Calculated properties

wolframite-type gallium tantalate was studied in TASK (remark: doubtful), where its hole effective mass (harmonic mean over directions) equals 2.191 mₑ.

BrI2InSn (Cm) was studied in r²SCAN, where its hole effective mass (harmonic mean over directions) equals 0.616 mₑ, its highest zone-center phonon frequency of the computed cell equals 162.5 cm^-1 and its excess enthalpy over a mechanical mixture of C2/m InSnI3 and C2/m InSnBr3 equals 5.192 meV/atom.

Within r²SCAN, CdHg2Te6Zn3 (Pmm2) is found to have a hole effective mass (harmonic mean over directions) of 0.145 mₑ.

Within DFT-LDA, Rb2Ca2H4ClF (I4/mmm) is found to have a hole effective mass (harmonic mean over directions) of 0.641 mₑ.

IrNbSn (F-43m) was studied in AK13, where its hole effective mass (harmonic mean over directions) equals 0.381 mₑ.

Within LMBJ, O3SbY (R3m) (remark: doubtful) is found to have a hole effective mass (harmonic mean over directions) of 2.761 mₑ.

Within r²SCAN, Mg2Zn3S4Se (Imm2) (remark: doubtful) is found to have a hole effective mass (harmonic mean over directions) of 0.565 mₑ.

Ba2LaTaS6 (R-3) was studied in HSE (remark: doubtful), where its hole effective mass (harmonic mean over directions) equals 0.468 mₑ.

Within r²SCAN, BeBr4Cu2 (I-42m) is found to have a hole effective mass (harmonic mean over directions) of 1.355 mₑ and a highest zone-center phonon frequency of the computed cell of 466.1 cm^-1.

Within GGA-PBEsol, CsKAgAs (Ama2) is found to have a hole effective mass (harmonic mean over directions) of 2.166 mₑ, a Voigt–Reuss–Hill shear modulus of 7.64 GPa, an E_Hill of 20.33 GPa, a highest zone-center phonon frequency of the computed cell of 223.3 cm^-1, an excess enthalpy over a mechanical mixture of Cmcm Cs2AgAs and Cmcm K2AgAs of 19.58 meV/atom and a Poisson's ratio (Hill) of 0.330.

ordered Na0.5K0.5Se0.5S0.5 (P3m1) was studied in r²SCAN, where its hole effective mass (harmonic mean over directions) equals 1.272 mₑ.

CdGe3I8 (R-3m) was studied in r²SCAN+rVV10 (remark: doubtful), where its hole effective mass (harmonic mean over directions) equals 1.078 mₑ.